{"compound": "gallium zinc oxide (amorphous, 1 Ga per 1 Zn)", "system": "O atom (bonded to 1 Ga and 2 Zn; 3.48 Å from the defect) at an O vacancy with one H 4.0 Å away (charge -1; as H on metal; the missing O was bonded to 2 Ga and 2 Zn; the metals nearest to the vacant site are Ga at 1.3 Å, Zn at 1.8 Å, Zn at 2.1 Å, Zn at 3.2 Å and Zn at 3.4 Å)", "method": "r²SCAN", "remark": "not checked against measurements; a learned potential made the glass; metals trap two of the electrons; without the cell's charged background, about 0.2 eV higher per unit of positive charge; with the core hole its sign may differ", "O 1s binding energy shift in the initial-state approximation, relative to the O mean in the pristine film [eV]": -0.68, "defect-induced initial-state shift in the O 1s binding energy of the same atom [eV]": -0.17}
{"compound": "elementary step Al(CH2CHCH2)I2* + * → Al(CH2CHCH2)I* + I* on Ni2Al3(10-11) with Al termination", "method": "RPBE//rev-vdW-DF2", "activation energy from the adsorbed reactant [eV]": 0.32, "transition-state energy referenced to the vapour-phase reactant [eV]": -1.66}